Computed values

rutile VO2 | r²SCAN | mass per unit volume: 4.72 g/cm^3 | cohesive energy: 6.08 eV per atom | density of states at the Fermi energy: 0.43 per eV per atom; vs observed: density = 4.65 g/cm³ (C4 (rutile type)); VO2 (P21/c): cohesive energy = 5.96 eV per atom (heats of formation)
LaAs5 in P21/m, no. 11 | r²SCAN | mass per unit volume: 5.83 g/cm^3 | energy above the lowest-energy combination of other phases: 27 meV/atom | cohesive energy: 3.64 eV per atom | density of states at the Fermi energy: 0.02 per eV per atom
RuNaO2 in P-1, no. 2, no spin | r²SCAN | mass per unit volume: 6.10 g/cm^3 | cohesive energy: 4.60 eV per atom
SrF in Fm-3m, no. 225 | PBE | mass per unit volume: 3.95 g/cm^3 | energy above the lowest-energy combination of other phases: 602 meV/atom | cohesive energy: 3.73 eV per atom | density of states at the Fermi energy: 0.89 per eV per atom